compound & symmetry & method & remark & top zone-centre optical mode [cm⁻¹] \\
\hline
monoclinic K2PbSiTe4 & C2/m & PBE & without LO-TO splitting & 238 \\
TaNbN2 & Imm2 & PET-OMat-S (machine-learned potential) & without LO-TO splitting & 587 \\
orthorhombic Al3As2Sb & Imm2 & PET-OMAD-S (machine-learned potential) & without LO-TO splitting & 346 \\
orthorhombic HfTiSi4 & F222 & MACE-MPA-0 (machine-learned potential) & without LO-TO splitting & 334 \\
rhombohedral ScInO3 & R3c & PBEsol & without LO-TO splitting & 626 \\
tetragonal Mn2CoNi & P4/mmm & MACE-MPA-0 (machine-learned potential) & without LO-TO splitting & 264 \\
tetragonal WRuN & P4/nmm & PET-OMat-S (machine-learned potential) & without LO-TO splitting & 681 \\
orthorhombic WMo2Si6 & Immm & MACE-MPA-0 (machine-learned potential) & without LO-TO splitting & 410 \\
tetragonal YScN2 & P4/nmm & PBE & without LO-TO splitting & 598 \\
tetragonal La4BiSb & I4mm & PBE & without LO-TO splitting & 124 \\
monoclinic Fe3PtNi2 & C2/m & MACE-MPA-0 (machine-learned potential) & without LO-TO splitting & 235 \\
rhombohedral B2NP & R3m & PBEsol & without LO-TO splitting & 988 \\
orthorhombic TiIrO4 & Cmmm & PBE & without LO-TO splitting & 743 \\
rhombohedral B2CTe & R3m & rVV10 & without LO-TO splitting & 920 \\
tetragonal YNbPd & I4mm & PET-OMat-S (machine-learned potential) & without LO-TO splitting & 190 \\
monoclinic Pb6SSe5 & C2/m & MACE-MPA-0 (machine-learned potential) & without LO-TO splitting & 165 \\
Cd4ZnS2Se3 & Imm2 & Stillinger-Weber (force field) & without LO-TO splitting & 415 \\
rhombohedral Zr2PtNiSn2 & R3m & MACE-MPA-0 (machine-learned potential) & without LO-TO splitting & 211 \\
monoclinic CdZnCl4 & C2/m & PET-OMAD-S+D3(BJ) (machine-learned potential) & without LO-TO splitting & 250 \\
HfNbAlC & P-3m1 & PBE & without LO-TO splitting & 611 \\
CaPbTe2 & R-3m & PET-OMat-S (machine-learned potential) & without LO-TO splitting & 168 \\
tetragonal Cs5Sr2Sb3 & I4/mmm & PBEsol & without LO-TO splitting & 121 \\
orthorhombic In2GaSb3 & Imm2 & PBEsol & without LO-TO splitting & 204 \\
Be2Cd2HgTe5 & R3m & PET-OMAD-S (machine-learned potential) & without LO-TO splitting & 480 \\